{"compound": "amorphous InGaZnO4 (cooled at 270 K/ps)", "system": "O atom (bonded to 3 In and 1 Zn at 1.89 to 2.32 Å), defect-free, quenched sample 4", "method": "r2SCAN", "remark": "such values missed their lab check; a learned potential made the glass", "oxygen-17 quadrupolar coupling C_Q [MHz]": 2.63, "asymmetry parameter η of the electric field gradient tensor": 0.85}